First-principles data

Compound  Symmetry  Case  Method  Remark  Result
YGaN2  #12  -  SevenNet-l3i5+D3(BJ) (machine-learned potential)  -  lowest optical phonon frequency at Γ (imaginary shown as negative) -138.7 cm^-1
rock-salt TlCl  #225  -2% biaxial strain in the (110) plane  PET-OMat-S (machine-learned potential)  -  lowest optical phonon frequency at Γ (imaginary shown as negative) 60.39 cm^-1
Cs2KHS2O8  #12  -  r2SCAN+D3(BJ)-ATM  -  lowest optical phonon frequency at Γ (imaginary shown as negative) -544.8 cm^-1; average ε∞ 2.382; directionally averaged long-wavelength refractive index 1.543
Mn2CoCd  #216  -  SevenNet-0 (machine-learned potential)  not the ground state  lowest optical phonon frequency at Γ (imaginary shown as negative) 114.5 cm^-1
Cd2LaPt  #63  -  DFT-PBEsol  -  lowest optical phonon frequency at Γ (imaginary shown as negative) 59.59 cm^-1
Ru2CoAl4  #123  -  MACE-MPA-0 (machine-learned potential)  -  lowest optical phonon frequency at Γ (imaginary shown as negative) 105.6 cm^-1
Nb3WTi2C6  #164  -  DFT-PBEsol  -  lowest optical phonon frequency at Γ (imaginary shown as negative) 83.83 cm^-1
CsRbPdSi2  #156  -  PET-OMat-S (machine-learned potential)  -  lowest optical phonon frequency at Γ (imaginary shown as negative) 25.69 cm^-1
Cr2FeN  P63/mmc  -  DFT-PBEsol  -  lowest optical phonon frequency at Γ (imaginary shown as negative) 79.28 cm^-1
Mn4Rh4Ir3RuSi4  #215  -  MACE-MPA-0 (machine-learned potential)  -  lowest optical phonon frequency at Γ (imaginary shown as negative) 82.61 cm^-1
TiCuGa2  #63  -  DFT-PBEsol  -  lowest optical phonon frequency at Γ (imaginary shown as negative) 79.27 cm^-1
BaLaTi2S5  #123  -  DFT-PBEsol  -  lowest optical phonon frequency at Γ (imaginary shown as negative) 51.87 cm^-1
NbTaGe  #129  -  DFT-PBEsol  -  lowest optical phonon frequency at Γ (imaginary shown as negative) 88.08 cm^-1; reflectivity R(λ = 589 nm) 51.12 %; n(589 nm) 4.087; n(193 nm) 2.306; imaginary part of the refractive index at 193 nm 2.199
Hf2Pt3Si4  P-3m1  -  PET-OMat-S (machine-learned potential)  -  lowest optical phonon frequency at Γ (imaginary shown as negative) 46.93 cm^-1
Ca2GeO4  #14  -  SevenNet-0 (machine-learned potential)  -  lowest optical phonon frequency at Γ (imaginary shown as negative) 57.41 cm^-1
Pd2PtNiSi4  #38  -  PET-OMat-S (machine-learned potential)  -  lowest optical phonon frequency at Γ (imaginary shown as negative) 81.95 cm^-1